Computed values

crystal  symmetry  system  theory  remark  result
SiC  P63mc  recoiling C atom, 4H polytype, on one of the polytype's inequivalent sites, bonded to 4 Si, 192-atom cell at 0 K, kicked about 3° off [0001], 68° from pointing at a bonded neighbour, on a line that passes 0.2 Å from the Si atom 3.1 Å ahead, one trajectory after a recoil of 97.2 eV  DFT-r2SCAN  not checked against measurements  trajectory's peak potential energy above that of the defect-free crystal 74.59 eV
Sb2Te3  -  PKA on the Te sublattice, tetradymite structure, bonded to 3 Sb, 140-atom cell at 0 K, at r2SCAN+rVV10's lattice, kicked along [0.68 -1 0.32 0.05], 28° from pointing at a bonded neighbour, on a line that passes 1.2 Å from the Te atom 4.1 Å ahead, one trajectory after a recoil of 18.8 eV  r2SCAN molecular dynamics  -  potential energy relative to the perfect crystal at 7.22 fs 0.34 eV; potential energy relative to the perfect crystal at 11.5 fs 1.05 eV; potential energy relative to the perfect crystal at 15.88 fs 2.36 eV; potential energy relative to the perfect crystal at 22.91 fs 5.43 eV; potential energy relative to the perfect crystal at 37.41 fs 5.57 eV; potential energy relative to the perfect crystal at 54.47 fs 6.44 eV
BN  F-43m, no. 216  PKA on the N sublattice, bonded to 4 B, 184-atom cell at 0 K, kicked along [0.32 -0.48 1], 26° from pointing at a bonded neighbour, on a line that passes 0.6 Å from the N atom 4.4 Å ahead, one trajectory after a recoil of 56.3 eV  r2SCAN molecular dynamics  -  potential energy relative to the perfect crystal at 2.43 fs 11.80 eV; potential energy relative to the perfect crystal at 3.7 fs 21.25 eV; potential energy relative to the perfect crystal at 5.16 fs 18.37 eV; potential energy relative to the perfect crystal at 8.13 fs 22.38 eV; potential energy relative to the perfect crystal at 11.37 fs 30.69 eV; potential energy relative to the perfect crystal at 17.13 fs 35.21 eV
WSe2  -  recoiling W atom, 2H polytype, bonded to 6 Se, 150-atom cell at 0 K, at r2SCAN+rVV10's lattice, kicked along [1 -0.71 -0.29 -0.73], 24° from pointing at a bonded neighbour, on a line that passes 1.0 Å from the Se atom 2.3 Å ahead, one trajectory after a recoil of 27.1 eV  PBEsol on r2SCAN geometries  not checked against measurements  trajectory's peak potential energy above that of the defect-free crystal 19.59 eV
Si2N2O  -  PKA on the O sublattice, sinoite structure, axes c < b < a, bonded to 2 Si, 200-atom cell at 0 K, kicked about 3° off [001], 79° from pointing at a bonded neighbour, on a line that passes 0.2 Å from the O atom 4.8 Å ahead, one trajectory after a recoil of 17.2 eV  r2SCAN molecular dynamics  may be off, as a trajectory didn't conserve energy well  potential energy relative to the perfect crystal at 28 fs 11.94 eV; potential energy relative to the perfect crystal at 41.03 fs 13.55 eV; potential energy relative to the perfect crystal at 63.31 fs 12.38 eV; potential energy relative to the perfect crystal at 93.11 fs 13.19 eV; potential energy relative to the perfect crystal at 140.43 fs 12.03 eV; potential energy relative to the perfect crystal at 210.65 fs 12.05 eV
SiO2  -  PKA on the O sublattice, α-quartz structure, bonded to 2 Si, 180-atom cell at 0 K, kicked about 3° off the line of one of its bonds, towards that neighbour, 3° from pointing at a bonded neighbour, 71° from the c axis, on a line that passes 0.1 Å from the Si atom 1.6 Å ahead, one trajectory after a recoil of 51.4 eV  r2SCAN molecular dynamics  the pseudopotentials are a few % off in the closest collision  potential energy relative to the perfect crystal at 2.72 fs 24.12 eV; potential energy relative to the perfect crystal at 3.69 fs 34.86 eV; potential energy relative to the perfect crystal at 5.55 fs 11.79 eV; potential energy relative to the perfect crystal at 8.31 fs 6.71 eV; potential energy relative to the perfect crystal at 12.57 fs 9.60 eV; potential energy relative to the perfect crystal at 18.77 fs 19.45 eV
AlAs  F-43m  recoiling As atom, bonded to 4 Al, 144-atom cell at 0 K, kicked along [1 0.08 0.09], 55° from pointing at a bonded neighbour, on a line that passes 1.5 Å from the Al atom 4.5 Å ahead, one trajectory after a recoil of 14.3 eV  DFT-r2SCAN  not checked against measurements  trajectory's peak potential energy above that of the defect-free crystal 11.63 eV
InGaAs2  -  recoiling As atom, CuAu-ordered zinc blende structure, bonded to 2 Ga and 2 In, 144-atom cell at 0 K, kicked along [1 -0.03 0.14], 47° from pointing at a bonded neighbour, on a line that passes 1.8 Å from the Ga atom 4.5 Å ahead, one trajectory after a recoil of 11.9 eV  r2SCAN molecular dynamics  -  potential energy relative to the perfect crystal at 7.1 fs 0.74 eV; potential energy relative to the perfect crystal at 9.2 fs 1.20 eV; potential energy relative to the perfect crystal at 13.54 fs 2.31 eV; potential energy relative to the perfect crystal at 18.17 fs 3.45 eV; potential energy relative to the perfect crystal at 28.57 fs 4.70 eV; potential energy relative to the perfect crystal at 40.49 fs 5.37 eV
GaN  P6_3mc, no. 186  PKA on the N sublattice, wurtzite structure, bonded to 4 Ga, 192-atom cell at 0 K, kicked along [-0.79 -0.21 1 -0.34], 40° from pointing at a bonded neighbour, on a line that passes 1.2 Å from the Ga atom 1.5 Å ahead, one trajectory after a recoil of 42.8 eV  r2SCAN molecular dynamics  -  potential energy relative to the perfect crystal at 293.73 fs 20.96 eV; potential energy relative to the perfect crystal at 440.4 fs 18.41 eV
MoS2  -  PKA on the Mo sublattice, 2H polytype, bonded to 6 S, 150-atom cell at 0 K, at r2SCAN+rVV10's lattice, kicked along [-1 0.73 0.27 -0.02], 55° from pointing at a bonded neighbour, on a line that passes 0.8 Å from the Mo atom 3.1 Å ahead, one trajectory after a recoil of 42.8 eV  HSE06 on r2SCAN geometries  not checked against measurements  trajectory's peak potential energy above that of the defect-free crystal 34.13 eV
HfO2  -  recoiling O atom, monoclinic baddeleyite structure, axes a < b < c, β = 99°, bonded to 3 Hf, 192-atom cell at 0 K, kicked along [0.56 1 0.7], 55° from pointing at a bonded neighbour, on a line that passes 0.8 Å from the O atom 2.7 Å ahead, one trajectory after a recoil of 35.7 eV  HSE06 on r2SCAN geometries  not checked against measurements  trajectory's peak potential energy above that of the defect-free crystal 25.19 eV
AlSb  F-43m, no. 216  PKA on the Al sublattice, bonded to 4 Sb, 144-atom cell at 0 K, kicked along [1 1 0.17], 28° from pointing at a bonded neighbour, on a line that passes 0.5 Å from the Al atom 4.3 Å ahead, one trajectory after a recoil of 15.7 eV  PBEsol on r2SCAN geometries  not checked against measurements  trajectory's peak potential energy above that of the defect-free crystal 11.30 eV